We ran HSE06+D3 on Sb2AsS2 in #12 and found that its lattice constant a is 10.79 Å, its lattice constant b is 3.932 Å, its lattice constant c is 12.46 Å, its density is 5.283 g/cm³, its mean distance to the nearest neighbour is 2.451 Å and its β of the conventional cell is 114.6 °. Experiment gives Sb2AsS2 (C2/m) a density of 5.21 g/cm³ (pääkkönenite, calculated from X-ray cell). When Fe6B2Si in #71 is calculated with r2SCAN meta-GGA, the lattice constant a is 6.646 Å, the lattice constant b is 6.901 Å and the lattice constant c is 7.836 Å. We ran r2SCAN meta-GGA on Sc4CNS2 in P2/m and found that its lattice constant a is 5.904 Å, its lattice constant b is 3.412 Å, its lattice constant c is 6.174 Å, its density is 3.803 g/cm³, its mean distance to the nearest neighbour is 2.381 Å and its mean distance from Sc to its 6 nearest neighbours is 2.461 Å. We ran DFT (PBEsol) on SrAl2 in #191 and found that its lattice constant a is 4.624 Å, its lattice constant c is 4.143 Å, its density is 3.065 g/cm³, its mean distance to the nearest neighbour is 2.906 Å and its shortest distance between two atoms is 2.669 Å. When SrAl2 (orthorhombic, Imma) is measured, the density is 3.12 g/cm³. We ran r2SCAN meta-GGA on the Bi_Sc defect (14-fold site) in Sc3GeN in #63 (1 in every 18 substituted) and found that its lattice constant a is 3.335 Å, its lattice constant b is 11.56 Å, its lattice constant c is 8.806 Å, its mean distance from the doped site to its 2 nearest neighbours is 2.439 Å and its change in volume per atom is 1.469 %. When the As_Fe defect in L21 MnFe2Si (1 in every 16 substituted) is calculated with r2SCAN meta-GGA (remark: doubtful: the cells may be in different spin or electronic states, so their differences needn't come from the stated change), the lattice constant a is 5.600 Å, the mean distance from the doped site to its 8 nearest neighbours is 2.510 Å and the change in volume per atom is 2.859 %. When the Te_Sb defect (site 4 of 4) in HgGa4Sb4Se in #8 (1 in every 12 substituted) is calculated with r2SCAN meta-GGA, the lattice constant a is 7.580 Å, the lattice constant b is 4.357 Å, the lattice constant c is 17.96 Å, the mean distance from the doped site to its 4 nearest neighbours is 2.818 Å and the change in volume per atom is 1.487 %. When the Ni_Cu defect in ZrCuGe2 in #129 (1 in every 8 substituted) is calculated with r2SCAN meta-GGA, the lattice constant a is 3.787 Å, the lattice constant c is 9.182 Å, the mean distance from the doped site to its 8 nearest neighbours is 2.545 Å and the change in volume per atom is -0.234 %. We ran r2SCAN meta-GGA on the P_Ge defect (site 1 of 11) in SnGe11 in #6 (1 in every 44 substituted) and found that its lattice constant a is 7.058 Å, its lattice constant b is 4.071 Å, its lattice constant c is 9.972 Å, its mean distance from the doped site to its 4 nearest neighbours is 2.454 Å and its change in volume per atom is 0.221 %. When the Al_In defect in HfPd2In in #123 (1 in every 8, with +1.6% equibiaxial strain parallel to (001) in the ordered crystal's frame) is calculated with DFT (PBEsol), the lattice constant a is 3.401 Å, the lattice constant c is 6.135 Å, the mean distance from the doped site to its 14 nearest neighbours is 2.992 Å and the change in volume per atom is -1.166 %. When the Pb_Cu defect in BaScCuSe3 in #63 (Pb doping level: 16.7%) is calculated with r2SCAN meta-GGA, the lattice constant a is 4.166 Å, the lattice constant b is 14.06 Å, the lattice constant c is 10.27 Å, the mean distance from the doped site to its 4 nearest neighbours is 2.788 Å and the change in volume per atom is 3.772 %. When Ti2IrGe2 in #128 is calculated with r2SCAN meta-GGA, the lattice constant a is 6.415 Å and the lattice constant c is 7.421 Å.